Simulation summary

| Compound | Space group | Case | Theory | Remark | Result |
|---|---|---|---|---|---|
| monoclinic zirconia | P21/c, #14 | point defect C_O, defect charge +3, O site with CN = 3, C1 point symmetry | RPBE at r2SCAN's lattice | - | ⟨d(C–O)⟩ over 2 O neighbors of the defect C 1.396 angstrom |
| α-quartz SiO2 | P3221 | C on O's site next to C on Si's site, charge +1, C1 symmetry | RPBE at r2SCAN's lattice | - | mean C–O distance over 2 neighbors of the defect C with the shorter nearest-O distance 1.295 angstrom; C–O bond length (3rd shortest at the defect) 1.350 angstrom |
| baddeleyite-type hafnium oxide | - | Nb_Hf-C_O pair, defect charge +3, O site with CN = 3, C1 point symmetry | PBEsol at r2SCAN's lattice | the structure may be metastable in r2SCAN | ⟨d(C–O)⟩ over 2 O neighbors of the defect C 1.487 angstrom |